Task: estimate the PET-MAD-S 1.6+D3(BJ) (machine-learned potential) result for Cu2TlCsBr4 in I222.
Answer: K_0 13 GPa

Task: estimate the optB88-vdW result for tetragonal CuSrO2.
Answer: K_0 113 GPa

Q: What does MACE-MPA-0 (machine-learned potential) give for CdBaO2 in P4/mmm?
A: The K_0 is 76 GPa.

Q: What does SevenNet-l3i5+D3(BJ) (machine-learned potential) give for Zn2SnGeP4 in C2 (C2 order)?
A: The K_0 is 71 GPa.

Q: What does DFT-PBEsol give for ReRb2CsO4 in I-4?
A: The K_0 is 29 GPa.

Task: estimate the PET-OMAD-S (machine-learned potential) result for SnOsVLi in F-43m (on the lattice of LiNbOsSn).
Answer: K_0 122 GPa

Q: What does PET-MAD-S 1.6 (machine-learned potential) give for BiNaKRb in P6_3mc?
A: The K_0 is 9 GPa.

Q: What does DFT-r2SCAN give for Nb2MoRu in Fm-3m?
A: The K_0 is 240 GPa.